DFT results

GeSi5 in Pm, +3.6% shear strain between [010] and [001]; HSE06@PBE; calculated band gap: 0.80 eV